We ran optB88-vdW//rev-vdW-DF2 on atomic H on B-precovered Mo(321) (16.2 B/nm²) (1.11 nm² surface supercell) (remark: the same calculation in rev-vdW-DF2 missed its lab check on clean surfaces; the search may have missed a lower arrangement of the layer) and found that its formation energy (against H2(g)) is -0.58 eV and its change in adsorption energy from the clean surface (positive if weaker) is 0.17 eV.

We ran HSE06 on amorphous indium gallium zinc oxide (In:Ga:Zn = 3:1:2 in atomic ratio) with interstitial oxygen (where, in charge state 0, a peroxide bond joins an O bound to Zn (1.99 Å) and In (2.29, 2.36 Å) with an O bound to In (2.15, 2.48 Å), E_F at the conduction band bottom, referenced to half the energy of O2) (remark: a learned potential made the glass; not checked against measurements, and a related check on crystals missed; one site in one model) and found that its formation energy (charge 0) is 1.18 eV and its formation energy (charge -2) is -0.52 eV.

We ran RPBE//rev-vdW-DF2 on Cp adsorbed on Ir(100) (remark: the same calculation in rev-vdW-DF2 missed its lab check) and found that its formation energy (against CH4(g) and H2(g)) is 4.80 eV.

We ran r²SCAN+rVV10//rev-vdW-DF2 on C2H5 adsorbed on Rh(111) precovered with 2.5 Me-amd per nm² (1.57 nm² cell, Me-amd: N,N'-dimethylacetamidinate) (remark: the same calculation in rev-vdW-DF2 missed its lab check on clean surfaces; the slab's lower magnetic state isn't used) and found that its formation energy (against CH4(g) and H2(g)) is 0.99 eV.

When H* on Al-terminated RuAl(100) with O preadsorbed at a coverage of 22.3 nm⁻² (1.07 nm² surface supercell) is calculated with r²SCAN+rVV10//rev-vdW-DF2 (remark: the same calculation in rev-vdW-DF2 missed its lab check on clean surfaces; the surface itself rearranges; may include a further rebuilding of the surface), the formation energy (against H2(g)) is -0.14 eV.

When a missing W atom near the interface between an amorphous HfO2 overlayer and monolayer WSe2 (3.2 Å into the monolayer WSe2 from interface 1, at a site bonded to 6 Se, Fermi level at the VBM of monolayer WSe2, against bcc W) is calculated with HSE06+D3(BJ) (remark: one site in one model; a hybrid's energy for a metal is a doubtful reference; not checked against measurements), the formation energy (charge -1) is 6.18 eV.

When the H interstitial near the amorphous Al2O3/bixbyite In2O3(001) interface (2.6 Å into the bixbyite In2O3 from interface 2, bonded to 1 O at charge +1, bonded to 1 Al + 1 In at charge -1, Fermi level at the VBM of bixbyite In2O3, against H2 molecules) is calculated with HSE06 (remark: one site in one model; not converged with the cell's size; its depth differs with its charge; not checked against measurements), the formation energy (charge -1) is 4.09 eV.

We ran optB88-vdW//rev-vdW-DF2 on C2H5 on CO-precovered Ru(0001) (9.8 CO/nm²) (1.02 nm² surface supercell) (remark: the same calculation in rev-vdW-DF2 missed its lab check on clean surfaces) and found that its formation energy (against CH4(g) and H2(g)) is 1.01 eV and its change in adsorption energy from the clean surface (positive if weaker) is 0.19 eV.